{"compound": "glassy Ge6Te78Se16 (at.%)", "method": "r²SCAN+rVV10", "remark": "a learned potential made the glass", "mass density [g/cm^3]": 5.481, "Young's modulus of elasticity [GPa]": 18.557, "CN_avg": 2.320, "average distance between bonded atoms [Å]": 2.734, "E_form [eV/atom]": 0.081}